compound & method & remark & migration energy of the substitutional chromium–ruthenium vacancy complex along [1-210] [eV] & migration energy of the substitutional chromium–ruthenium vacancy complex along [10-1-1] [eV] & activation energy for migration of the Cr interstitial or interstitialcy along [1-210] [eV] \\
\hline
Cr transport along the (10-12)/[1-210] symmetric tilt grain boundary in hexagonal close-packed Ru & r2SCAN & this method missed its lab check & 2.38 & 2.55 & 0.62 \\